Relaxed structures from a DFT study of C on Se's site beside C on Se's site across the layer in free-standing monolayer 2H-WSe2

They can include metastable forms and reference structures, such as a clean host or a free molecule. Learned potentials proposed many of the starting structures, and made any amorphous part.

A slab (C2Se70W36), relaxed in HSE06:
108
Lattice="19.7233 0 0 -9.8616 17.0809 0 0 0 19" pbc="T T F"
Se 3.268 1.883 7.838
Se 6.575 1.892 7.838
Se 9.862 1.898 7.842
Se 13.15 1.892 7.839
Se 16.457 1.883 7.838
Se -1.62 4.734 7.839
Se 1.622 4.738 7.839
Se 4.916 4.736 7.849
Se 8.214 4.743 7.842
Se 11.509 4.743 7.842
Se 14.807 4.736 7.849
Se -3.282 7.594 7.839
Se 0.001 7.606 7.836
Se 3.283 7.595 7.838
Se 6.572 7.589 7.842
Se 9.862 7.591 7.844
Se 13.152 7.589 7.842
Se -4.93 10.437 7.841
Se -1.643 10.443 7.839
Se 1.644 10.442 7.839
Se 4.931 10.438 7.842
Se 8.219 10.441 7.841
Se 11.505 10.441 7.841
Se -6.569 13.287 7.837
Se -3.284 13.283 7.838
Se 0 13.285 7.84
Se 3.283 13.283 7.839
Se 6.569 13.286 7.837
Se 9.861 13.302 7.847
Se -4.92 16.125 7.835
Se -1.64 16.13 7.839
Se 1.64 16.13 7.839
Se 4.918 16.124 7.836
Se -8.215 16.156 7.836
Se 8.213 16.155 7.838
C 0 1.898 8.627
W 9.862 -0.002 9.502
W 0 0.06 9.496
W -1.591 2.817 9.498
W 1.591 2.817 9.496
W 4.924 2.825 9.5
W 8.215 2.844 9.502
W 11.509 2.844 9.502
W 14.801 2.827 9.5
W -3.265 5.696 9.5
W 0 5.709 9.499
W 3.266 5.699 9.5
W 6.568 5.689 9.502
W 9.861 5.691 9.503
W 13.156 5.69 9.502
W -4.927 8.538 9.502
W -1.643 8.547 9.501
W 1.645 8.546 9.501
W 4.928 8.538 9.502
W 8.216 8.541 9.502
W 11.508 8.541 9.502
W -6.574 11.391 9.501
W -3.286 11.388 9.501
W 0 11.389 9.502
W 3.286 11.387 9.502
W 6.574 11.391 9.501
W 9.862 11.395 9.5
W -4.926 14.231 9.499
W -1.643 14.233 9.502
W 1.643 14.233 9.502
W 4.926 14.23 9.501
W 8.202 14.25 9.498
W -8.203 14.25 9.498
W -6.563 17.074 9.497
W -3.282 17.077 9.5
W 3.283 17.077 9.501
W 6.561 17.074 9.498
C 0.002 1.897 10.366
Se 3.266 1.883 11.158
Se 6.573 1.891 11.163
Se 9.862 1.898 11.162
Se 13.152 1.892 11.163
Se 16.459 1.883 11.158
Se -1.62 4.733 11.159
Se 1.621 4.735 11.158
Se 4.914 4.734 11.152
Se 8.214 4.743 11.162
Se 11.509 4.743 11.162
Se 14.809 4.735 11.153
Se -3.281 7.593 11.163
Se 0.001 7.604 11.165
Se 3.283 7.593 11.164
Se 6.571 7.588 11.162
Se 9.862 7.591 11.161
Se 13.153 7.589 11.162
Se -4.931 10.438 11.161
Se -1.644 10.443 11.165
Se 1.644 10.442 11.165
Se 4.932 10.438 11.162
Se 8.22 10.443 11.161
Se 11.505 10.443 11.161
Se -6.571 13.289 11.162
Se -3.286 13.284 11.164
Se 0 13.286 11.164
Se 3.285 13.283 11.164
Se 6.571 13.288 11.163
Se 9.862 13.304 11.15
Se -4.922 16.126 11.163
Se -1.641 16.13 11.164
Se 1.641 16.13 11.165
Se 4.921 16.125 11.164
Se -8.217 16.156 11.156
Se 8.215 16.157 11.156

A slab (C2Se70W36, net moment 2 μB), relaxed in HSE06:
108
Lattice="19.7233 0 0 -9.8616 17.0809 0 0 0 19" pbc="T T F"
Se 3.259 1.894 7.829
Se 6.566 1.899 7.834
Se 9.861 1.898 7.833
Se 13.152 1.895 7.834
Se 16.451 1.883 7.814
Se -1.617 4.707 7.849
Se 1.627 4.727 7.826
Se 4.926 4.743 7.836
Se 8.219 4.744 7.833
Se 11.511 4.744 7.834
Se 14.806 4.734 7.842
Se -3.282 7.582 7.837
Se 0 7.593 7.832
Se 3.284 7.585 7.835
Se 6.575 7.592 7.833
Se 9.865 7.593 7.834
Se 13.155 7.59 7.837
Se -4.931 10.438 7.837
Se -1.645 10.435 7.837
Se 1.643 10.436 7.834
Se 4.931 10.438 7.834
Se 8.22 10.442 7.835
Se 11.507 10.443 7.837
Se -6.582 13.294 7.837
Se -3.291 13.285 7.837
Se -0.002 13.284 7.833
Se 3.286 13.284 7.832
Se 6.574 13.288 7.835
Se 9.859 13.299 7.841
Se -4.93 16.131 7.83
Se -1.646 16.132 7.833
Se 1.642 16.13 7.832
Se 4.935 16.134 7.841
Se 8.213 16.149 7.812
Se -8.24 16.173 7.849
C 0.01 1.902 8.66
W 3.303 0.005 9.499
W 6.57 0 9.495
W 9.861 0 9.494
W 13.145 0 9.495
W 16.452 0.006 9.499
W 19.664 0.035 9.501
W 1.605 2.831 9.5
W 4.919 2.848 9.496
W 8.215 2.845 9.494
W 11.507 2.845 9.495
W 14.801 2.833 9.498
W 18.082 2.783 9.501
W -3.268 5.684 9.5
W 0.015 5.703 9.5
W 3.282 5.683 9.497
W 6.573 5.693 9.494
W 9.864 5.694 9.494
W 13.156 5.689 9.497
W -4.925 8.538 9.498
W -1.643 8.535 9.498
W 1.642 8.538 9.496
W 4.928 8.539 9.494
W 8.22 8.541 9.494
W 11.508 8.541 9.497
W -6.573 11.393 9.498
W -3.289 11.386 9.497
W 0 11.387 9.496
W 3.287 11.386 9.494
W 6.575 11.389 9.495
W 9.862 11.394 9.497
W -4.936 14.238 9.498
W -1.645 14.234 9.495
W 1.642 14.233 9.494
W 4.929 14.23 9.496
W 8.212 14.246 9.499
W -8.22 14.253 9.5
C 0.01 1.903 10.343
Se 3.263 1.895 11.169
Se 6.568 1.899 11.155
Se 9.86 1.898 11.155
Se 13.149 1.894 11.158
Se 16.448 1.882 11.186
Se -1.617 4.709 11.153
Se 1.63 4.728 11.173
Se 4.929 4.744 11.156
Se 8.219 4.744 11.154
Se 11.508 4.743 11.156
Se 14.803 4.734 11.155
Se -3.282 7.583 11.161
Se 0.002 7.596 11.165
Se 3.286 7.586 11.156
Se 6.575 7.592 11.155
Se 9.863 7.592 11.156
Se 13.153 7.589 11.157
Se -4.931 10.438 11.159
Se -1.644 10.437 11.157
Se 1.644 10.438 11.157
Se 4.931 10.437 11.156
Se 8.219 10.44 11.157
Se 11.506 10.442 11.158
Se -6.58 13.294 11.16
Se -3.289 13.286 11.157
Se -0.001 13.285 11.156
Se 3.285 13.284 11.157
Se 6.572 13.286 11.158
Se 9.858 13.297 11.156
Se -4.926 16.131 11.165
Se -1.644 16.133 11.155
Se 1.641 16.13 11.156
Se 4.932 16.132 11.153
Se 8.21 16.147 11.188
Se -8.238 16.173 11.151

A slab (C2Se70W36, charge +2), relaxed in HSE06:
108
Lattice="19.7233 0 0 -9.8616 17.0809 0 0 0 19" pbc="T T F"
Se 3.274 1.877 7.837
Se 6.575 1.897 7.842
Se 9.863 1.899 7.834
Se 13.143 1.893 7.842
Se 16.433 1.878 7.803
Se 1.62 4.743 7.836
Se 4.926 4.742 7.839
Se 8.219 4.744 7.838
Se 11.505 4.747 7.836
Se 14.8 4.736 7.84
Se -3.284 7.583 7.842
Se 0.001 7.615 7.823
Se 3.287 7.591 7.842
Se 6.575 7.592 7.839
Se 9.866 7.593 7.833
Se 13.153 7.591 7.839
Se -4.928 10.439 7.831
Se -1.645 10.439 7.838
Se 1.645 10.443 7.838
Se 4.933 10.438 7.834
Se 8.221 10.436 7.836
Se 11.507 10.442 7.839
Se -6.579 13.291 7.842
Se -3.287 13.283 7.838
Se 0.001 13.285 7.833
Se 3.282 13.282 7.833
Se 6.569 13.282 7.842
Se 9.859 13.295 7.84
Se -4.91 16.12 7.823
Se -1.638 16.129 7.838
Se 1.638 16.128 7.832
Se 4.933 16.132 7.849
Se 8.2 16.138 7.803
Se -1.609 4.701 7.862
Se -8.238 16.183 7.862
C 0.022 1.91 8.644
W 9.864 0.003 9.5
W 16.469 0.019 9.5
W 19.624 0.047 9.5
W 18.071 2.736 9.5
W 1.609 2.827 9.5
W 4.915 2.842 9.501
W 8.222 2.844 9.501
W 11.502 2.85 9.5
W 14.803 2.841 9.5
W -3.26 5.675 9.5
W 0.008 5.734 9.5
W 3.276 5.682 9.501
W 6.57 5.691 9.501
W 9.862 5.699 9.5
W 13.155 5.687 9.5
W -4.928 8.546 9.5
W -1.64 8.535 9.5
W 1.64 8.542 9.5
W 4.931 8.545 9.501
W 8.224 8.537 9.5
W 11.506 8.54 9.5
W -6.567 11.386 9.5
W -3.291 11.384 9.5
W -0.001 11.392 9.5
W 3.291 11.387 9.5
W 6.576 11.382 9.5
W 9.86 11.394 9.5
W -4.933 14.239 9.5
W -1.639 14.23 9.5
W 1.643 14.233 9.5
W 4.921 14.223 9.5
W 8.219 14.245 9.5
W -8.22 14.267 9.5
W -6.535 17.065 9.5
W -3.287 17.076 9.5
W 3.273 17.076 9.5
C 0.023 1.91 10.356
Se -1.609 4.701 11.138
Se -8.238 16.183 11.138
Se 3.274 1.877 11.164
Se 6.575 1.897 11.159
Se 9.863 1.899 11.167
Se 13.143 1.893 11.158
Se 16.433 1.879 11.197
Se 1.62 4.743 11.164
Se 4.926 4.741 11.163
Se 8.22 4.744 11.163
Se 11.506 4.747 11.164
Se 14.8 4.737 11.16
Se -3.284 7.583 11.158
Se 0.001 7.615 11.178
Se 3.287 7.591 11.159
Se 6.575 7.592 11.163
Se 9.866 7.593 11.167
Se 13.153 7.591 11.161
Se -4.928 10.439 11.169
Se -1.645 10.439 11.162
Se 1.644 10.443 11.163
Se 4.933 10.438 11.167
Se 8.221 10.436 11.164
Se 11.507 10.442 11.161
Se -6.579 13.291 11.158
Se -3.287 13.283 11.162
Se 0.001 13.285 11.167
Se 3.282 13.282 11.168
Se 6.569 13.282 11.159
Se 9.859 13.295 11.16
Se -4.91 16.12 11.178
Se -1.638 16.129 11.163
Se 1.638 16.128 11.168
Se 4.933 16.132 11.151
Se 8.2 16.138 11.197

A slab (C2Se70W36, charge -1, net moment 1 μB), relaxed in r2SCAN+rVV10:
108
Lattice="19.7951 0 0 -9.8975 17.143 0 0 0 19" pbc="T T F"
Se 3.268 1.901 7.829
Se 6.591 1.901 7.834
Se 9.897 1.903 7.839
Se 13.204 1.9 7.832
Se 16.528 1.9 7.826
Se -1.631 4.735 7.827
Se 1.631 4.735 7.829
Se 4.936 4.753 7.847
Se 8.244 4.758 7.838
Se 11.55 4.758 7.837
Se 14.859 4.754 7.845
Se -3.293 7.614 7.833
Se 0 7.612 7.838
Se 3.293 7.613 7.834
Se 6.595 7.616 7.838
Se 9.898 7.618 7.84
Se 13.201 7.617 7.837
Se -4.948 10.476 7.839
Se -1.649 10.474 7.836
Se 1.649 10.474 7.836
Se 4.948 10.475 7.839
Se 8.248 10.479 7.837
Se 11.548 10.48 7.837
Se -6.599 13.34 7.833
Se -3.3 13.334 7.836
Se 0 13.332 7.837
Se 3.3 13.333 7.835
Se 6.599 13.34 7.832
Se 9.898 13.348 7.846
Se -8.261 16.219 7.828
Se -4.954 16.193 7.838
Se -1.651 16.19 7.836
Se 1.65 16.189 7.835
Se 4.954 16.192 7.836
Se 8.262 16.219 7.827
C 0 1.904 8.647
W 0 0.047 9.5
W 3.292 0.003 9.501
W 6.598 0 9.501
W 13.197 0 9.499
W 16.504 0.003 9.499
W -1.609 2.832 9.499
W 1.608 2.832 9.501
W 4.94 2.839 9.502
W 14.856 2.839 9.499
W 8.241 2.853 9.501
W 11.554 2.852 9.5
W -3.279 5.713 9.5
W 0 5.704 9.5
W 3.28 5.714 9.502
W 6.595 5.711 9.502
W 9.898 5.709 9.501
W 13.201 5.711 9.5
W -4.942 8.566 9.5
W -1.65 8.569 9.5
W 1.65 8.569 9.501
W 4.942 8.566 9.501
W 8.245 8.573 9.501
W 11.551 8.573 9.501
W -6.598 11.435 9.501
W -3.297 11.429 9.501
W 0 11.427 9.501
W 3.297 11.429 9.5
W 6.599 11.435 9.5
W 9.898 11.432 9.501
W -8.238 14.302 9.501
W -4.95 14.285 9.501
W -1.65 14.285 9.501
W 1.651 14.285 9.5
W 4.95 14.285 9.499
W 8.238 14.302 9.5
W 0 17.139 9.5
C -0.001 1.904 10.354
Se 3.267 1.901 11.174
Se 6.592 1.9 11.169
Se 9.898 1.903 11.162
Se 13.204 1.9 11.167
Se 16.527 1.9 11.172
Se -1.631 4.735 11.173
Se 1.63 4.735 11.174
Se 4.936 4.754 11.156
Se 8.245 4.758 11.165
Se 11.551 4.758 11.164
Se 14.86 4.753 11.154
Se -3.293 7.613 11.167
Se 0 7.612 11.163
Se 3.293 7.614 11.169
Se 6.595 7.617 11.165
Se 9.898 7.618 11.162
Se 13.201 7.616 11.164
Se -4.948 10.475 11.162
Se -1.649 10.474 11.165
Se 1.649 10.474 11.165
Se 4.948 10.476 11.162
Se 8.248 10.48 11.164
Se 11.548 10.48 11.164
Se -6.599 13.34 11.168
Se -3.299 13.333 11.166
Se 0.001 13.332 11.164
Se 3.3 13.334 11.164
Se 6.599 13.341 11.167
Se 9.897 13.348 11.155
Se -8.261 16.218 11.173
Se -4.953 16.192 11.164
Se -1.65 16.189 11.165
Se 1.651 16.19 11.164
Se 4.954 16.192 11.162
Se 8.261 16.219 11.172

A slab (C2Se70W36, charge -1, net moment 1 μB), relaxed in HSE06:
108
Lattice="19.7233 0 0 -9.8616 17.0809 0 0 0 19" pbc="T T F"
Se 3.258 1.894 7.83
Se 6.568 1.894 7.836
Se 9.862 1.897 7.843
Se 13.156 1.895 7.838
Se 16.466 1.895 7.831
Se -1.626 4.72 7.831
Se 1.626 4.722 7.83
Se 4.918 4.737 7.849
Se 8.215 4.742 7.841
Se 11.509 4.742 7.842
Se -3.281 7.586 7.837
Se 0 7.586 7.841
Se 3.281 7.587 7.836
Se 6.571 7.589 7.84
Se 9.862 7.591 7.843
Se 13.153 7.589 7.841
Se -4.93 10.438 7.842
Se -1.643 10.437 7.839
Se 1.643 10.437 7.839
Se 4.931 10.438 7.842
Se 8.218 10.442 7.841
Se 11.506 10.442 7.84
Se -6.575 13.292 7.836
Se -3.288 13.286 7.839
Se 0.001 13.285 7.841
Se 3.288 13.286 7.84
Se 6.575 13.292 7.836
Se 9.861 13.3 7.848
Se -4.935 16.134 7.84
Se -1.644 16.132 7.839
Se 1.645 16.132 7.84
Se 4.935 16.134 7.841
Se -8.23 16.159 7.829
Se 8.229 16.159 7.831
Se 14.805 4.738 7.85
C -0.001 1.898 8.65
W 0.001 0.046 9.5
W 3.28 0.004 9.499
W 6.574 0 9.5
W 13.15 0 9.501
W 16.443 0.005 9.5
W -1.603 2.824 9.501
W 1.604 2.824 9.499
W 4.922 2.83 9.5
W 8.212 2.843 9.501
W 11.512 2.843 9.502
W 14.802 2.831 9.501
W -3.268 5.693 9.501
W -0.001 5.685 9.5
W 3.269 5.694 9.5
W 6.571 5.691 9.5
W 9.861 5.689 9.501
W 13.152 5.691 9.501
W -4.925 8.536 9.501
W -1.644 8.54 9.501
W 1.645 8.539 9.5
W 4.925 8.536 9.5
W 8.215 8.542 9.501
W 11.509 8.542 9.501
W -6.574 11.394 9.5
W -3.285 11.388 9.5
W 0 11.386 9.501
W 3.285 11.388 9.501
W 6.575 11.394 9.5
W 9.862 11.391 9.5
W -8.208 14.25 9.499
W -4.932 14.234 9.5
W -1.644 14.234 9.501
W 1.645 14.234 9.501
W 4.932 14.233 9.501
W 8.208 14.25 9.5
W 0 17.078 9.501
C 0.001 1.898 10.35
Se 3.257 1.894 11.169
Se 6.567 1.894 11.164
Se 9.861 1.897 11.159
Se 13.156 1.895 11.165
Se 16.466 1.894 11.171
Se -1.625 4.72 11.17
Se 1.626 4.721 11.169
Se 4.918 4.737 11.151
Se 8.214 4.742 11.161
Se 11.508 4.742 11.161
Se 14.805 4.738 11.152
Se -3.28 7.587 11.164
Se 0 7.586 11.16
Se 3.281 7.586 11.164
Se 6.571 7.589 11.16
Se 9.862 7.591 11.158
Se 13.153 7.59 11.161
Se -4.93 10.438 11.159
Se -1.643 10.438 11.162
Se 1.643 10.437 11.162
Se 4.931 10.438 11.158
Se 8.218 10.443 11.16
Se 11.506 10.443 11.16
Se -6.575 13.292 11.163
Se -3.288 13.286 11.161
Se 0 13.285 11.161
Se 3.288 13.286 11.162
Se 6.576 13.292 11.164
Se 9.862 13.3 11.151
Se -4.936 16.134 11.159
Se -1.645 16.132 11.162
Se 1.645 16.132 11.162
Se 4.936 16.134 11.16
Se -8.23 16.159 11.168
Se 8.229 16.159 11.169

A slab (C2Se70W36, charge -2), relaxed in r2SCAN+rVV10:
108
Lattice="19.7951 0 0 -9.8975 17.143 0 0 0 19" pbc="T T F"
Se 3.261 1.913 7.821
Se 6.587 1.902 7.831
Se 9.898 1.903 7.841
Se 13.209 1.902 7.831
Se 16.535 1.912 7.819
Se -1.637 4.724 7.82
Se 1.638 4.724 7.82
Se 4.94 4.756 7.846
Se 8.245 4.758 7.837
Se 11.551 4.758 7.837
Se 14.857 4.756 7.846
Se -3.291 7.61 7.831
Se 0.001 7.597 7.842
Se 3.292 7.61 7.831
Se 6.594 7.618 7.837
Se 9.898 7.619 7.841
Se 13.202 7.618 7.837
Se -4.947 10.477 7.84
Se -1.648 10.471 7.837
Se 1.649 10.471 7.837
Se 4.948 10.477 7.841
Se 8.247 10.48 7.837
Se 11.549 10.481 7.837
Se -6.602 13.345 7.831
Se -3.302 13.337 7.837
Se 0 13.333 7.839
Se 3.303 13.337 7.837
Se 6.603 13.344 7.831
Se 9.898 13.344 7.846
Se -8.274 16.22 7.82
Se -4.967 16.202 7.842
Se -1.654 16.192 7.837
Se 1.655 16.192 7.837
Se 4.968 16.201 7.842
Se 8.275 16.22 7.82
C -0.001 1.905 8.657
W 0 0.046 9.5
W 3.274 0.014 9.5
W 6.593 0.004 9.5
W 13.202 0.004 9.5
W 16.521 0.014 9.5
W -1.611 2.835 9.5
W 1.61 2.834 9.5
W 4.941 2.845 9.501
W 14.855 2.844 9.5
W 8.239 2.852 9.5
W 11.557 2.852 9.5
W -3.284 5.714 9.5
W 0.001 5.685 9.5
W 3.285 5.713 9.501
W 6.598 5.714 9.5
W 9.898 5.709 9.5
W 13.198 5.714 9.5
W -4.939 8.566 9.5
W -1.65 8.565 9.5
W 1.651 8.564 9.5
W 4.94 8.566 9.5
W 8.244 8.574 9.5
W 11.552 8.574 9.5
W -6.598 11.439 9.5
W -3.295 11.431 9.5
W 0 11.426 9.5
W 3.296 11.43 9.5
W 6.599 11.439 9.5
W 9.898 11.429 9.5
W -8.241 14.299 9.5
W -4.954 14.289 9.5
W -1.651 14.287 9.5
W 1.652 14.287 9.5
W 4.955 14.288 9.5
W 8.242 14.299 9.5
W 0 17.139 9.5
C -0.001 1.905 10.343
Se 3.261 1.913 11.18
Se 6.587 1.902 11.169
Se 9.898 1.903 11.16
Se 13.209 1.902 11.169
Se 16.535 1.912 11.18
Se -1.637 4.724 11.18
Se 1.638 4.724 11.181
Se 4.94 4.756 11.155
Se 8.246 4.758 11.163
Se 11.551 4.758 11.163
Se 14.857 4.756 11.154
Se -3.291 7.61 11.169
Se 0 7.597 11.159
Se 3.292 7.61 11.169
Se 6.594 7.618 11.164
Se 9.898 7.619 11.16
Se 13.202 7.618 11.163
Se -4.947 10.477 11.16
Se -1.648 10.471 11.164
Se 1.649 10.471 11.164
Se 4.948 10.477 11.16
Se 8.247 10.481 11.163
Se 11.549 10.481 11.163
Se -6.602 13.345 11.169
Se -3.302 13.337 11.164
Se 0 13.333 11.162
Se 3.303 13.337 11.163
Se 6.603 13.345 11.169
Se 9.898 13.344 11.154
Se -8.274 16.22 11.18
Se -4.967 16.202 11.159
Se -1.654 16.192 11.164
Se 1.655 16.192 11.164
Se 4.968 16.201 11.159
Se 8.275 16.22 11.18

A slab (C2Se70W36, charge -2), relaxed in HSE06:
108
Lattice="19.7233 0 0 -9.8616 17.0809 0 0 0 19" pbc="T T F"
Se 3.251 1.906 7.823
Se 6.563 1.896 7.834
Se 9.862 1.896 7.843
Se 13.161 1.895 7.835
Se 16.473 1.906 7.823
Se -1.633 4.708 7.823
Se 1.633 4.709 7.823
Se 4.923 4.74 7.849
Se 8.216 4.741 7.839
Se 11.508 4.741 7.84
Se 14.801 4.739 7.849
Se -3.28 7.582 7.834
Se 0 7.569 7.845
Se 3.28 7.582 7.834
Se 6.57 7.591 7.84
Se 9.862 7.591 7.843
Se 13.154 7.591 7.84
Se -4.929 10.439 7.843
Se -1.642 10.433 7.84
Se 1.643 10.433 7.84
Se 4.93 10.439 7.844
Se 8.217 10.442 7.84
Se 11.507 10.442 7.84
Se -6.578 13.296 7.835
Se -3.291 13.289 7.84
Se 0 13.285 7.842
Se 3.291 13.289 7.84
Se 6.579 13.295 7.835
Se 9.862 13.294 7.85
Se -4.95 16.143 7.845
Se -1.648 16.133 7.84
Se 1.649 16.133 7.84
Se 4.951 16.143 7.846
Se -8.244 16.159 7.823
Se 8.244 16.158 7.823
C 0 1.898 8.669
W 0 0.04 9.5
W 3.262 0.014 9.5
W 6.57 0.004 9.499
W 13.154 0.004 9.5
W 16.461 0.014 9.5
W -1.609 2.826 9.5
W 1.609 2.827 9.5
W 4.925 2.836 9.499
W 8.21 2.842 9.499
W 11.514 2.842 9.499
W 14.799 2.836 9.5
W -3.274 5.693 9.5
W 0 5.664 9.5
W 3.275 5.693 9.499
W 6.575 5.694 9.499
W 9.862 5.688 9.499
W 13.149 5.694 9.499
W -4.922 8.535 9.499
W -1.644 8.534 9.499
W 1.645 8.533 9.5
W 4.923 8.535 9.499
W 8.214 8.543 9.499
W 11.51 8.543 9.499
W -6.574 11.397 9.5
W -3.284 11.389 9.5
W 0 11.384 9.5
W 3.284 11.389 9.5
W 6.575 11.397 9.5
W 9.862 11.386 9.5
W -8.212 14.245 9.5
W -4.937 14.236 9.5
W -1.646 14.235 9.5
W 1.646 14.235 9.5
W 4.937 14.236 9.5
W 8.212 14.244 9.5
W 0 17.077 9.5
C 0 1.898 10.331
Se 4.923 4.74 11.15
Se 14.801 4.74 11.15
Se 3.251 1.907 11.177
Se 6.564 1.896 11.165
Se 9.862 1.896 11.156
Se 13.16 1.896 11.165
Se 16.472 1.906 11.177
Se -1.633 4.709 11.177
Se 1.634 4.709 11.177
Se 8.216 4.741 11.159
Se 11.508 4.741 11.159
Se -3.28 7.582 11.165
Se 0 7.569 11.154
Se 3.28 7.582 11.165
Se 6.571 7.591 11.159
Se 9.862 7.591 11.155
Se 13.154 7.591 11.159
Se -4.929 10.439 11.156
Se -1.642 10.433 11.159
Se 1.642 10.433 11.159
Se 4.93 10.438 11.156
Se 8.217 10.442 11.16
Se 11.507 10.442 11.159
Se -6.578 13.295 11.165
Se -3.291 13.288 11.159
Se 0 13.285 11.158
Se 3.291 13.288 11.16
Se 6.579 13.295 11.166
Se 9.862 13.294 11.151
Se -4.95 16.143 11.154
Se -1.648 16.133 11.159
Se 1.649 16.133 11.16
Se 4.95 16.143 11.155
Se -8.243 16.159 11.177
Se 8.244 16.158 11.177

A slab (C2Se70W36, charge +2), relaxed in rev-vdW-DF2:
108
Lattice="19.8263 0 0 -9.9132 17.1701 0 0 0 19" pbc="T T F"
Se 3.284 1.89 7.816
Se 6.605 1.906 7.819
Se 9.914 1.909 7.815
Se 13.214 1.901 7.82
Se 16.529 1.893 7.802
Se -1.622 4.734 7.826
Se 1.627 4.761 7.816
Se 4.95 4.766 7.823
Se 8.26 4.766 7.818
Se 11.564 4.771 7.817
Se 14.882 4.762 7.826
Se -3.303 7.627 7.82
Se 0.001 7.645 7.809
Se 3.301 7.629 7.819
Se 6.606 7.632 7.818
Se 9.917 7.634 7.814
Se 13.221 7.628 7.818
Se -4.953 10.495 7.812
Se -1.654 10.491 7.817
Se 1.649 10.497 7.817
Se 4.958 10.493 7.815
Se 8.262 10.491 7.817
Se 11.565 10.497 7.818
Se 3.299 13.349 7.814
Se -6.612 13.358 7.82
Se -3.306 13.354 7.817
Se 0.001 13.355 7.814
Se 6.601 13.355 7.82
Se 9.913 13.369 7.826
Se -4.944 16.21 7.809
Se -1.65 16.212 7.817
Se 1.645 16.214 7.813
Se 4.954 16.215 7.821
Se 8.252 16.23 7.802
Se -8.277 16.26 7.826
C 0.015 1.916 8.625
W 6.611 -0.001 9.5
W 9.911 0.003 9.5
W 16.534 0.007 9.5
W 19.78 0.055 9.5
W 1.615 2.841 9.5
W 14.878 2.848 9.5
W 18.199 2.794 9.5
W 4.94 2.851 9.501
W 8.26 2.856 9.5
W 11.565 2.862 9.5
W -3.27 5.713 9.5
W -0.001 5.744 9.5
W 3.287 5.715 9.501
W 6.607 5.722 9.501
W 9.911 5.729 9.5
W 13.22 5.717 9.5
W -4.957 8.592 9.5
W -1.651 8.581 9.5
W 1.652 8.587 9.5
W 4.951 8.588 9.501
W 8.265 8.58 9.5
W 11.568 8.586 9.5
W -6.603 11.443 9.5
W -3.305 11.446 9.5
W 3.306 11.443 9.5
W 6.609 11.446 9.5
W -0.005 11.452 9.5
W 9.909 11.452 9.5
W -8.253 14.344 9.5
W -4.96 14.311 9.5
W -1.65 14.302 9.5
W 1.652 14.308 9.5
W 4.944 14.303 9.5
W 8.254 14.322 9.5
W -6.591 17.159 9.5
W 3.293 17.162 9.5
C 0.016 1.916 10.374
Se 3.284 1.89 11.184
Se 6.605 1.906 11.182
Se 9.914 1.909 11.186
Se 13.215 1.901 11.18
Se 16.53 1.893 11.197
Se -1.623 4.734 11.174
Se 1.627 4.761 11.185
Se 4.949 4.765 11.179
Se 8.261 4.766 11.183
Se 11.564 4.771 11.184
Se 14.882 4.762 11.174
Se -3.303 7.627 11.18
Se 0.001 7.645 11.191
Se 3.301 7.629 11.182
Se 6.606 7.633 11.183
Se 9.918 7.634 11.187
Se 13.221 7.628 11.182
Se -4.954 10.495 11.188
Se -1.654 10.491 11.183
Se 1.649 10.497 11.183
Se 4.958 10.493 11.186
Se 8.262 10.491 11.184
Se 11.565 10.497 11.182
Se 3.299 13.349 11.187
Se -6.612 13.357 11.18
Se -3.307 13.354 11.183
Se 0.001 13.355 11.187
Se 6.601 13.356 11.18
Se 9.913 13.369 11.174
Se -4.944 16.21 11.192
Se -1.65 16.211 11.183
Se 1.645 16.214 11.187
Se 4.954 16.215 11.179
Se 8.252 16.23 11.198
Se -8.277 16.26 11.175
